Calculated properties

Within PBEsol, the (010) surface of LiTlZnSe2 (space group C2/m) (6.2 Å film) is found to have an ionization potential (IP) of 5.01 eV.

Within HISS, the (100) surface of Y2Sc3GaN6 (space group C2/m) (6.9 Å film) is found to have an ionization potential (IP) of 3.74 eV.

The (010) surface of GaAlAsSb (space group Pmc21) (14.4 Å film) was studied in WC, where its ionization potential (IP) equals 4.52 eV.

Within HISS, the Br1 F2 Hg1 Rb1 (110) surface (space group P2_1/m) (15.6 Å film) is found to have an ionization potential (IP) of 8.18 eV.

Within r²SCAN, a film, in (11-20) orientation, of In4 N1 P3 (about 10 Å thick) is found to have an ionization potential (IP) of 5.38 eV.

the Bi1 K1 S1 Se1 (11-20) surface (space group R3m) (4.2 Å film) was studied in WC, where its ionization potential (IP) equals 4.49 eV.

Within r²SCAN, the Ag2 Cd1 Ge1 Se3 Te1 (010) surface (space group Cm) (12.6 Å film) is found to have an ionization potential (IP) of 5.79 eV.

Within r2SCAN+rVV10, the (110) surface of CaY2Se4 (calcium yttrium selenide) (space group Imma) (5.8 Å film) is found to have an ionization potential (IP) of 5.61 eV.

Within TASK, an isolated sheet of tellurium disulfide (TeS2) (space group C2) (4 layers) is found to have an ionization potential (IP) of 5.65 eV.

The (110) surface of BaCuAs (barium copper arsenide) (space group I4_1md) (4.7 Å film) was studied in HSE06, where its ionization potential (IP) equals 3.15 eV.

The (100) surface of Na4TlI5 (sodium thallium iodide) (space group Immm) (9.1 Å film) was studied in r²SCAN, where its ionization potential (IP) equals 5.29 eV.

Within HSE06, the (100) surface of Ga5P4As (space group I-4m2) (3.9 Å film) is found to have an ionization potential (IP) of 5.88 eV.